When Pt2NiCu2Al7 (Cm) is calculated with LDA (remark: doubtful: it includes the strain energy of another functional's geometry), the E_form is -0.43 eV atom⁻¹.
We ran r2SCAN on Ta2WO6 (P42/mnm) and found that its E_form is -2.55 eV atom⁻¹.
When Li₂RaGeTe₃Se (Cm) is calculated with PET-MAD-S 1.6 (machine-learned potential), the E_form is -1.03 eV atom⁻¹.
We ran PBEsol on YCuSb2 (P4/nmm) and found that its E_form is -0.68 eV atom⁻¹.
When Mg₄Ag₂InGaS₈ (Amm2) is calculated with HSE06, the E_form is -1.07 eV atom⁻¹.
We ran SG4 on CsRbNbCl₄Br₂ (I4̄m2) and found that its E_form is -1.53 eV atom⁻¹.
We ran PBEsol on Zn₂SeTe (I4̄2m) and found that its E_form is -0.52 eV atom⁻¹.
When Ba₂SrIn (I4̄) is calculated with PBEsol, the E_form is -0.22 eV atom⁻¹.
When DyNiSb2 (P4/nmm) is calculated with r2SCAN, the E_form is -0.75 eV atom⁻¹.
When Ge₄Te₃Se (Pm3̄m) is calculated with LDA, the E_form is -0.13 eV atom⁻¹.
When Ba₂Y₂TeSe₃H₂ (Fmmm) is calculated with SG4, the E_form is -1.43 eV atom⁻¹.
When Ra₂MgF₆ (I4/mmm) is calculated with HSE06, the E_form is -3.83 eV atom⁻¹.